Simulation summary

aminated m-HfO2(001) (3.8 μ-NH2 nm⁻², 3.8 μ-OH nm⁻²), surface Hf atom (bonded to 6 O, and to O of the adsorbate; 1.6 Å below the adsorbate-free surface's top heavy atom) beside reacted atomic O (turned into H2NO (with NH2 from the slab, on Hf)), at a coverage of 0.95/nm² by r²SCAN on r²SCAN+rVV10 geometries (remark: the surface is metastable, as it has a lower form; other products may be lower) => net Bader charge of the hafnium atom in the ground state 2.63 e, q_Bader(Hf) with the core hole (hole charge included) 2.77 e